DFT results

1. VLu₂N₂S₂ (space group I4₁/acd), face: (0 0 1): DFT-r2SCAN share of the equilibrium shape on {001} 66 %
2. Ga₄Pt₃K (space group P4/mmm), face: (0 0 1): r²SCAN+rVV10 share of the equilibrium shape on {001} 17 %
3. MgNd₂Ge₂ (space group P4/mbm), face: (0 0 1): DFT-r2SCAN share of the equilibrium shape on {001} 0.0 %
4. TiCs₃F₇ (space group P4/mbm), face: (0 0 1): r²SCAN+rVV10 share of the equilibrium shape on {001} 0.0 %
5. Sn₂CdMgAs₄ (space group I-4): r²SCAN+rVV10 share of the equilibrium shape on {001} 1 %
6. Li2HgSiTe4 (space group I-42m), face: (0 0 1): r²SCAN+rVV10 (remark: with most of the surface rearranged) share of the equilibrium shape on {001} 24 %
7. AlTlAs₂ (space group P-4m2), face: (0 0 1): r²SCAN+rVV10 share of the equilibrium shape on {001} 1 %